| formula | symmetry | system | functional | remark | result |
|---|---|---|---|---|---|
| monoclinic germanium monoarsenide | - | (2 0 -1) facet, terminated by As over 2 As | r2SCAN+rVV10 | - | outer atoms move out from slab middle (As) -0.01 Å |
| skutterudite Co2Ge3S3 | R-3 | (01-12) facet, terminated by S over Ge | r²SCAN | - | work function 4.81 eV |
| Mg2(SeO3)F2 | Pnma | Ho on Mg's site, in the growth that favours it most | r2SCAN with HSE06 band edges | further charges may be stable | formation energy with Fermi level in mid gap 1.59 eV |
| C13H14Cl2N2Zn | P2_1/m | (1 0 0) facet, terminated by Cl (out of C2Cl) over Cl, ZnH2, 2 H, C2H2, N2H2, 2 C (out of C2Cl) and 2 H | r2SCAN+rVV10 | - | surface energy 0.18 J/m2 |
| strontium vanadate fluoride | P6_3/m | electron self-trapping | r²SCAN | - | trapping energy 0.96 eV; level below conduction band 2.05 eV; distortion energy 1.09 eV; hopping barrier 0.41 eV |
| dialuminum trisulfide | Cmc2_1 | - | r2SCAN+rVV10 | - | exfoliation energy 17.1 meV/Å²; exfoliation energy 36 meV/atom; layer ionisation energy 7.21 eV; layer electron affinity 3.60 eV |
| NaMo6Cl13 | P-1 | (0 0 1) facet, terminated by Cl over Cl and Cl, from the bulk band edges | r2SCAN+U+rVV10 | - | ionization energy 7.00 eV |
| CuAlTeS | Cc | S monovacancy | r2SCAN with HSE06 band edges | - | zero phonon line (hole capture at charge -1) 1.42 eV; relaxation energy (hole capture at charge -1) 0.17 eV; mean phonon energy (hole capture at charge -1) 28 meV; lower bound on the Huang Rhys factor (hole capture at charge -1) 6.2; classical barrier to nonradiative capture (hole capture at charge -1) 2.25 eV; emission peak if radiative (hole capture at charge -1) 1.24 eV |